Crystal, Symmetry, Case, Functional, Remark, Result
tantalum molybdenum carbide Ta5MoC6, C2/m, at 20 GPa, r2SCAN meta-GGA, -, density of states within about 0.4 eV of the Fermi energy 0.312 states/eV per atom
ordered Sn0.125Ge0.25Si0.625, P3m1, -, PBEsol+SOC, -, calculated E_g 0.00 eV
H4CoO2BrCl, Cm, spins alternating (010) planes, DFT (PBE), -, ρ_calc 2.695 g/cm3; avg. NN distance r_NN 1.385 Å
titanium tantalum vanadium silicide Ti2TaVSi4, Pmm2, -, SevenNet-0 (machine-learned potential), doubtful: it relaxed to a cell whose proportions differ from the given one's by over 8%, ΔE_f -0.47 eV/atom